DFT-PBE run on TbCuZn (Imm2, No. 44) finished: cell volume per atom = 19 Å³ per atom
r²SCAN+U+rVV10 run on MnMoBr₆ (R3̄, No. 148) finished: cell volume per atom = 27 Å³ per atom
DFT-PBE run on Cu₃VTe₄ (P4̄3m, No. 215) finished: cell volume per atom = 26 Å³ per atom
DFT (r2SCAN) run on Na₃TcO₄ (Pmn2₁, No. 31) finished: cell volume per atom = 14 Å³ per atom